Computed values

Compound  System  Theory  Remark  Co 2p3/2 BE (vs. E_F, one-point calibration to experiment) [eV]
clean Co(0001)  surface Co atom (bonded to 9 Co, and to C and Co of the adsorbate; level with the adsorbate-free surface's top heavy atom; one of 2 alike) beside intact adsorbed CoCp(CO)2, adsorption density 1.19 nm⁻²  r2SCAN ΔSCF on r2SCAN+rVV10 geometries  its lab check passed, but had no case like this; its calibration, in a metal, may not carry over; about the mean of a spin-split line  778.35
bare CoSi2(111), ending in a Si-Co-Si trilayer  surface Co atom (bonded to 7 Si, and to Ti of the adsorbate; 0.6 Å below the adsorbate-free surface's top heavy atom) beside reacted TiI4 (split into I3Ti (on Co and Si) and I (on Co and Si)), coverage 0.91 per nm²  PBEsol ΔSCF on r2SCAN+rVV10 geometries  its lab check passed, but had no case like this; its calibration, in a metal, may not carry over; other products may be lower  778.48